Calculated properties

r2SCAN predicts that Si substituting for Co at the coincidence interface of Si-terminated CoSi2(111) with Ti(0001) (substituting on the most open Co site, one antisite atom per 0.86 nm², matched at 7:12 surface cells, rotated by 10.9°, Ti strained by -2.2% and -2.2%) (remark: not checked against measurements; an idealized interface, with no sites tried inside the Ti; the partner has distorted; the host has moments that may be an artifact; the interface was relaxed in a higher electronic state) has a segregation energy from a substitutional site in bulk CoSi2 (negative if bound) of -0.16 eV. optB88-vdW//r2SCAN+rVV10 predicts that the reaction Ru(C5H5)* + H2 → RuH* + CpH on TiN(111), with a full layer of O in the places of the next N, and H on one O in three, carrying the product of O-H* + RuCp2 → O-Ru(C5H5)* + CpH (in-plane cell area 0.93 nm²) (remark: not checked against measurements) has a reaction energy (from the separated reactants to the separated products) of 3.00 eV and a reaction energy (from the separated reactants to the separated products, with the surface annealed) of 2.55 eV. r2SCAN+rVV10 gives oxygen adatom on the clean MgO (100) surface (surface coverage 0.71 /nm²) (remark: not checked against measurements) an adsorption energy (negative if bound) of -2.17 eV and an adsorption energy (against half a free O2 molecule) of 0.66 eV. a collision-limit estimate on ωB97M-V//PBE0-D3(BJ) with Lindemann falloff gives the gas-phase reaction CH3CH(CH3)NHCCH → CH3CHNHCCH + CH3 (remark: not checked against measurements) a log10 of an upper bound on the rate constant in s⁻¹ (300 °C, in 100 Pa of N2) of -12.4. scalar-relativistic Hartree-Fock gives an isolated pair of neutral Sc and Se atoms (lowest electronic state found, classical scattering by the repulsive part of the potential, by centre-of-mass energy) (remark: not checked against measurements) a momentum-transfer cross section (at 100 eV) of 4.10 Å², a momentum-transfer cross section (at 300 eV) of 2.41 Å², a momentum-transfer cross section (at 1000 eV) of 1.17 Å² and a momentum-transfer cross section (at 3000 eV) of 0.579 Å². RPBE on r2SCAN geometries gives Rh-site Sn at the energy barrier top for 1/6[11-2] shear on (111) in metallic rhodium (space group Fm-3m) (remark: not checked against measurements) a segregation energy (on the site nearest the fault plane, negative if bound) of -0.164 eV. ωB97X-D3(BJ) gives a silylation intermediate (IrCl(CO)3 + Si2H6 → Ir(SiH3)(CO)3 + SiH3Cl, gas phase) (singlet, whose only reacting bonds are the old Ir-Cl and the new Ir-Si, off the path) an entropy at 298 K and 1 bar relative to the separated reactants of -165.7 J/(mol K), a Ir-Si distance (additional bond between the two reactants) of 2.43 Å, a Ir-Si Mayer bond order (additional bond between the two reactants) of 0.67 and a total Hirshfeld charge on the first reactant's atoms of 0.12 e. r2SCAN+rVV10 predicts that Al,Ti-codoped m-HfO2 (P21/c), 12.5% Al and 6.25% Ti per cation site, compensating V_O on 3.12% of O sites (fully relaxed Hf26Al4Ti2O62 supercell, one special quasi-random structure) has a mean Bader charge of Al of 2.59 e, a mean Bader charge of Hf of 2.71 e, a mean Bader charge of Ti of 2.35 e and a mean Bader charge of O of -1.38 e.